hexagonal Nb2TaN3 (space group #189) | DFT (r2SCAN) | mean density of states in a window of roughly ±0.4 eV centred on E_F 0.174 states/eV per atom
orthorhombic Cu2Mn (space group #62) | DFT-PBE | mean density of states in a window of roughly ±0.4 eV centred on E_F 0.631 states/eV per atom | highest spin magnetic moment among all atomic sites 3.246 μB
beta-Ta (space group P42/mnm), -1% uniaxial strain along [001] | DFT-PBEsol | mean density of states in a window of roughly ±0.4 eV centred on E_F 0.862 states/eV per atom | energy relative to the unstrained structure 1.299 meV/atom | applied uniaxial stress (σ > 0 for tension) -2.072 GPa
orthorhombic NiRu3Si8 (space group #47) | LAK | mean density of states in a window of roughly ±0.4 eV centred on E_F 0.352 states/eV per atom
monoclinic Ti5ZrN6 (space group #12), (001) plane strained biaxially by +2% | DFT-PBEsol | mean density of states in a window of roughly ±0.4 eV centred on E_F 0.435 states/eV per atom
monoclinic In4AuCu7 (space group #10), using the Ni7AuIn4 cell parameters | DFT-PBEsol | mean density of states in a window of roughly ±0.4 eV centred on E_F 0.218 states/eV per atom
monoclinic MoVGe4 (space group #11), under uniaxial strain of -1% in the [100] direction | optB86b-vdW | mean density of states in a window of roughly ±0.4 eV centred on E_F 0.439 states/eV per atom
monoclinic ordered CoGe0.125Si0.875 (space group #8) | DFT (LDA) | mean density of states in a window of roughly ±0.4 eV centred on E_F 0.595 states/eV per atom | spin polarisation near the Fermi level -0.95 % | highest spin magnetic moment among all atomic sites 0.041 μB
Zr10Al3Sb3 (space group P-62m) | DFT-PBE | mean density of states in a window of roughly ±0.4 eV centred on E_F 0.649 states/eV per atom
hexagonal Co2Li (space group #194), non-spin-polarized | DFT (r2SCAN) (remark: doubtful) | mean density of states in a window of roughly ±0.4 eV centred on E_F 1.462 states/eV per atom
orthorhombic LiNa5Se6 (space group #38), using the Na5LiS6 cell parameters | DFT-PBEsol | mean density of states in a window of roughly ±0.4 eV centred on E_F 0.296 states/eV per atom
Be12Ta (space group I4/mmm) | DFT-PBE | mean density of states in a window of roughly ±0.4 eV centred on E_F 0.185 states/eV per atom
ZrNbSi2 (space group Pm) | DFT-PBE | mean density of states in a window of roughly ±0.4 eV centred on E_F 0.457 states/eV per atom
orthorhombic ordered Ta0.5Nb0.5MoS4 (space group #44), (010) plane strained biaxially by +2% | PBE+D3(BJ) (remark: doubtful) | mean density of states in a window of roughly ±0.4 eV centred on E_F 0.350 states/eV per atom
trigonal NbSiC2 (space group #156), (0001) in-plane biaxial strain of +2%, no out-of-plane cell relaxation | DFT-PBE (remark: doubtful: the average over energy may be far from the value at the Fermi level itself, and can even change the other way) | mean density of states in a window of roughly ±0.4 eV centred on E_F 0.323 states/eV per atom
trigonal GaBiSe2Te (space group #156) | DFT (LDA) | mean density of states in a window of roughly ±0.4 eV centred on E_F 0.243 states/eV per atom
trigonal V2SnPtSe8 (space group #156), (0001) in-plane biaxial strain of +2%, no out-of-plane cell relaxation | rev-vdW-DF2 | mean density of states in a window of roughly ±0.4 eV centred on E_F 0.545 states/eV per atom | spin polarisation near the Fermi level 70.43 % | highest spin magnetic moment among all atomic sites 1.389 μB | energy relative to the unstrained structure 7.633 meV/atom | half-trace of the in-plane stress tensor (compression negative) 2.667 GPa
Sr3HfMn2O9 (space group P4mm), -2.25% biaxial strain in the (001) plane, other dimensions held | DFT-PBEsol | mean density of states in a window of roughly ±0.4 eV centred on E_F 0.272 states/eV per atom | spin polarisation near the Fermi level -21.53 % | highest spin magnetic moment among all atomic sites 2.594 μB | energy relative to the unstrained structure 14.47 meV/atom | half-trace of the in-plane stress tensor (compression negative) -9.068 GPa
trigonal Mn2CaP2 (space group #164), FM ordering | AM05 | mean density of states in a window of roughly ±0.4 eV centred on E_F 0.742 states/eV per atom | spin polarisation near the Fermi level -2.67 % | highest spin magnetic moment among all atomic sites 1.594 μB
hexagonal Co6MgP4 (space group #187) | DFT (r2SCAN) | mean density of states in a window of roughly ±0.4 eV centred on E_F 0.547 states/eV per atom
orthorhombic NiCo2Mn3Ge6 (space group #65) | DFT (LDA) | mean density of states in a window of roughly ±0.4 eV centred on E_F 0.735 states/eV per atom | spin polarisation near the Fermi level 22.24 % | highest spin magnetic moment among all atomic sites 1.446 μB
monoclinic Cd3S2Te (space group #12), applied [010]–[100] shear of +2.25% | DFT-PBE | mean density of states in a window of roughly ±0.4 eV centred on E_F 0.140 states/eV per atom
monoclinic ordered FeTa2S2.5Se2.5 (space group #8), AFM, alternating (001) planes | PBE+D3(BJ) | mean density of states in a window of roughly ±0.4 eV centred on E_F 0.385 states/eV per atom | highest spin magnetic moment among all atomic sites 0.898 μB | energy relative to the ferromagnetically initialized state 7.70 meV per Fe atom
monoclinic ordered W0.5Mo0.5GeSi (space group #8) | DFT-PBE | mean density of states in a window of roughly ±0.4 eV centred on E_F 0.181 states/eV per atom